Computed values

Mg8NiIn5 in I-4 by r²SCAN => theoretical bandgap 0.00 eV
PdAu<sub>2</sub>Sb<sub>4</sub> in C2/m, monoclinic by r²SCAN => elastic constant C<sub>11</sub> 102 GPa, elastic constant C<sub>12</sub> 68.1 GPa, elastic constant C<sub>13</sub> 67.5 GPa, elastic constant C<sub>22</sub> 128 GPa, elastic constant C<sub>23</sub> 71.5 GPa, elastic constant C<sub>33</sub> 113 GPa
Ta<sub>8</sub>W in I4/mmm, tetragonal by r²SCAN => DOS(E<sub>F</sub>) 1.09 per eV per atom
Na<sub>5</sub>AgAs<sub>2</sub> in P6<sub>3</sub>/mmc, hexagonal by r²SCAN+rVV10 => conduction-band effective mass 0.22 mₑ
Ca3Si in Pnma by r²SCAN => average net Bader charge per Ca atom 1.20 e, average net Bader charge per Si atom -2.74 e
V<sub>2</sub>PtGe in P4/mmm, tetragonal by r²SCAN (remark: With all its spins parallel, the crystal lies 148 meV per spin above this order in r2SCAN, which is far less than in the model. So its spins don't follow the model, and none of these values can be relied on) => ⟨μ<sub>spin</sub>(V)⟩ including induced moments 1.6 Bohr magnetons
CuSbOS in Pbcm, orthorhombic by r²SCAN => magnitude of C<sub>Q</sub>(O) 5.10 MHz, highest pure quadrupole resonance frequency of oxygen 1.43 MHz
C<sub>6</sub>H<sub>2</sub>Cl<sub>3</sub>I in P2<sub>1</sub>/c, monoclinic by r²SCAN+rVV10 => electron DOS effective mass 5.1 mₑ, N<sub>C</sub> (300 K) 2.8e+20 per cm³, energy of the next conduction band above the lowest one 0.00 eV, valence-band hole effective mass 3.1 mₑ, hole density-of-states effective mass 5.7 mₑ, effective density of states in the valence band at 300 K 3.4e+20 per cm³
CaLa<sub>2</sub>GeN in P4/mmm, tetragonal by r²SCAN => lightness in the CIE L*a*b* color space 69, redness (a*) 1, CIE 1976 b* coordinate -4, colour coordinate C* (CIELAB) 4
NaTh2P3 in Immm by r²SCAN+rVV10 => average volume per atom 25.8 Å^3/atom
Li<sub>8</sub>AuIn<sub>2</sub> in R-3m, rhombohedral by r²SCAN => average volume per atom 17.3 Å^3/atom
IrAgZn<sub>2</sub> in Fm-3m, cubic by r²SCAN => interband ε<sub>2</sub> at 3 eV 7.2, interband ε<sub>2</sub> at 5 eV 5.4